DFT results

NiSi [Pnma, #62], (010) face, axes: 5.2 × 3.4 × 5.6 Å by optB88-vdW//rev-vdW-DF2 (remark: not checked against measurements) -> γ$_{surf}$ 1.92 J/m2
unsupported 8-cation-layer slab model of the (01$\bar{1}$2) surface of α-Al$_{2}$O$_{3}$ (corundum, R$\bar{3}$c), Miller indices referred to a 4.8 × 4.8 × 13.0 Å cell, 1 H$_{2}$O adsorbed per 24 Å² surface cell on each side by r²SCAN on r²SCAN+rVV10 geometries (remark: the same calculation in r2SCAN+rVV10 missed its lab check) -> γ$_{surf}$ (mean of both faces, relative to the crystal and free H2O at 0 K) 0.86 J/m2, reaction energy per H$_{2}$O taken up by the bare film (negative if exothermic) -1.655 eV
a free-standing (010) film of 4 cation layers cut from polar orthorhombic (Pca21) ZrO2, polar axis c, with 2 H2O taken up on each face per 27 Å² cell by one-shot HSE06 on r²SCAN+rVV10 orbitals and geometries (remark: the same calculation in r2SCAN+rVV10 missed its lab check; it may have no barrier to the lower form; only metastable) -> γ$_{surf}$ (mean of both faces, relative to the crystal and free H2O at 0 K) -0.06 J/m2, reaction energy per H$_{2}$O taken up by the bare film (negative if exothermic) -1.493 eV
freestanding HfO$_{2}$ membrane with ($\bar{1}$11) faces and 5 cation layers, derived from the monoclinic P21/c polymorph, bare slab subjected to a biaxial strain of +1.5% by LDA on r²SCAN+rVV10 geometries (remark: not checked against measurements) -> γ$_{surf}$ (mean of both faces, relative to the equally strained crystal) 1.45 J/m2, energy above the unstrained bulk P21/c phase 446.2 meV per cation, energy of the corresponding bulk at the same strain with respect to unstrained monoclinic (P21/c) bulk 40.5 meV per cation, abs. face-to-face vacuum-level offset 0.00 eV
a free-standing (101) film of 4 cation layers cut from anatase (I41/amd) TiO2, 2×1 cell, with 2 HCl taken up on each face per 39 Å² cell by PBEsol on r²SCAN+rVV10 geometries (remark: not checked against measurements) -> γ$_{surf}$ (mean of both faces, relative to the crystal and free HCl at 0 K) -0.27 J/m2, reaction energy per HCl taken up by the bare film (negative if exothermic) -1.032 eV
freestanding Hf$_{0.5}$Zr$_{0.5}$O$_{2}$ membrane with (111) faces and 5 cation layers, derived from the monoclinic P21/c polymorph, Hf and Zr on alternate atomic planes, top and bottom surfaces each with 4 × (2 F in place of one O) per 49 Å² cell by LDA on r²SCAN+rVV10 geometries (remark: not checked against measurements) -> γ$_{surf}$ (mean of both faces, relative to the crystal and free HF and H2O at 0 K) -0.84 J/m2, E$_{form}$ referenced to monoclinic P21/c bulk and free molecular HF and H$_{2}$O at 0 K -255.8 meV per cation, ΔE$_{rxn}$ per O exchanged for 2 F (clean-slab reference, HF consumed, H$_{2}$O formed, negative if favored) -1.846 eV, abs. face-to-face vacuum-level offset 0.18 eV
Al3Sc, (111) surface, L12 structure, unreconstructed by LDA on rescaled PBEsol geometries (remark: not checked against measurements) -> γ$_{surf}$ 1.50 J/m2
a free-standing (111) film of 5 cation layers cut from cubic (fluorite, Fm-3m) CeO2, with 1 × (O replaced by 2 F) on each face per 51 Å² cell by one-shot HSE06 on r²SCAN+rVV10 orbitals and geometries (remark: not checked against measurements) -> γ$_{surf}$ (mean of both faces, relative to the crystal and free HF and H2O at 0 K) 0.27 J/m2, energy relative to the bulk cubic (fluorite, Fm-3m) phase and free HF and H2O at 0 K 86.2 meV per cation, ΔE$_{rxn}$ per O exchanged for 2 F (clean-slab reference, HF consumed, H$_{2}$O formed, negative if favored) -1.695 eV, change in ionization potential relative to the bare film (from the bulk VBM, averaged over both surfaces) 1.16 eV
Ni2Al3 [P-3m1], (0001) surface, outer planes as cut: Al/Al/Ni/Al at depths of 0.0/1.4/2.5/3.2 Å, axes: 4.0 × 4.0 × 4.9 Å by rev-vdW-DF2 (remark: not checked against measurements) -> γ$_{surf}$ (at mid-range chemical potentials) 2.27 J/m2, γ$_{surf}$ (Al-poor limit) 2.51 J/m2, γ$_{surf}$ (Al-rich limit) 2.02 J/m2
freestanding ZnO thin film with (11$\bar{2}$0) orientation and 10 cation layers derived from the wurtzite structure (P63mc), after adsorption of 2 H$_{2}$O per 29 Å² on each of the two surfaces by one-shot HSE06 on r²SCAN+rVV10 orbitals and geometries (remark: the same calculation in r2SCAN+rVV10 missed its lab check) -> γ$_{surf}$ (mean of both faces, relative to the crystal and free H2O at 0 K) -0.18 J/m2, reaction energy per H$_{2}$O taken up by the bare film (negative if exothermic) -1.111 eV
Mo [Im$\bar{3}$m, #229], (533) face, unreconstructed (211) vicinal by r²SCAN+rVV10 on rescaled PBEsol geometries (remark: not checked against measurements) -> γ$_{surf}$ 3.57 J/m2 [experiment: Mo (Im-3m): mean surface energy = 1.96 J/m² (at melting point)]
PtSi [Pnma, #62], (001) face, outer planes as cut: Si/Si/Pt/Pt at depths of 0.0/1.0/1.7/2.3 Å, axes: 5.7 × 3.6 × 6.0 Å by optB88-vdW//rev-vdW-DF2 (remark: not checked against measurements) -> γ$_{surf}$ (at mid-range chemical potentials) 1.85 J/m2
Ru [P63/mmc], (20-23) surface, unreconstructed, terrace ending in a close pair of planes, vicinal to (10-11), lowest-energy edge termination in PBEsol, whose least coordinated atom is Ru with 7 neighbours by PBEsol (remark: not checked against measurements) -> γ$_{surf}$ 3.51 J/m2
AlNi [Pm$\bar{3}$m, #221], Al-terminated (100) surface, unreconstructed surface by PBEsol (remark: not checked against measurements) -> γ$_{surf}$ (chemical potentials midway between the pure elements' limits) 2.18 J/m2
a free-standing (01-12) film of 10 cation layers cut from α (corundum, R-3c) Ga2O3, indexed on a 5.0 × 5.0 × 13.4 Å cell, bare by LDA on r²SCAN+rVV10 geometries (remark: not checked against measurements) -> γ$_{surf}$ (mean of both faces) 1.60 J/m2, energy relative to the bulk β (C2/m) phase 258.9 meV per cation, energy of the crystal that it was cut from relative to the bulk β (C2/m) phase -6.1 meV per cation, abs. face-to-face vacuum-level offset 0.00 eV
unsupported MgO(100) film (NaCl structure, Fm-3m, 5 cation layers), clean surface by HSE06 on r²SCAN+rVV10 geometries (remark: not checked against measurements) -> γ$_{surf}$ (mean of both faces) 0.98 J/m2, energy relative to the bulk rock salt (Fm-3m) phase 213.6 meV per cation, abs. face-to-face vacuum-level offset 0.00 eV